Simulation summary

the (1 1 0) CuSnSb₂ surface (I4̄2d) (4.3 Å thick) was studied in HLE17 (remark: doubtful), where its density of states within about 0.2 eV of the Fermi level equals 0.730 states/eV per atom.

the (0 0 1) ScNbGe surface (I4/mmm) (7.4 Å thick) was studied in HSE06 hybrid DFT, where its density of states within about 0.2 eV of the Fermi level equals 0.329 states/eV per atom.

Within r2SCAN meta-GGA, Ta₂Sn (I4/mmm) is found to have a density of states within about 0.2 eV of the Fermi level of 0.393 states/eV per atom and a mean Fermi velocity of 5.366 10⁵ m/s.

Sn₂Si₇C (R3m) was studied in rev-vdW-DF2, where its density of states within about 0.2 eV of the Fermi level equals 0.113 states/eV per atom.

Within HISS, the (1 1 0) NbPt₂ surface (I4/mmm) (4.8 Å thick) is found to have a density of states within about 0.2 eV of the Fermi level of 0.512 states/eV per atom.

the (1 1 0) Rb₂NbF₂Br₄ surface (C2/m) (11.9 Å thick) was studied in DFT (PBEsol) (remark: doubtful: a missing or small moment may come from starting with too little spin, or none), where its density of states within about 0.2 eV of the Fermi level equals 0.523 states/eV per atom.

the (112̄0) CrZrCN surface (R3m) (4.7 Å thick) was studied in DFT-LDA (remark: not the ground state), where its density of states within about 0.2 eV of the Fermi level equals 0.512 states/eV per atom, its spin polarisation near the Fermi level equals 12.62 % and its largest spin moment on one atom equals 2.015 μB.

Within r2SCAN meta-GGA, the (0001) Ag₆Al surface (R3̄) (7.0 Å thick) (remark: doubtful) is found to have a density of states within about 0.2 eV of the Fermi level of 0.332 states/eV per atom.

The (11-20) surface of Sr2CuGa (R3m) (6.5 Å film) was studied in HISS, where its density of states within about 0.2 eV of the Fermi level equals 0.626 states/eV per atom.

Within AM05, the (1 0 0) Y₂Pt₂Bi surface (P4/mbm) (15.8 Å thick) (remark: doubtful) is found to have a density of states within about 0.2 eV of the Fermi level of 0.429 states/eV per atom.

the (0 0 1) RuBiAs surface (P2₁/c) (9.0 Å thick) was studied in DFT (PBEsol), where its density of states within about 0.2 eV of the Fermi level equals 0.648 states/eV per atom.

Cu5Al2Si (I4/mmm) was studied in DFT-LDA, where its density of states within about 0.2 eV of the Fermi level equals 0.274 states/eV per atom.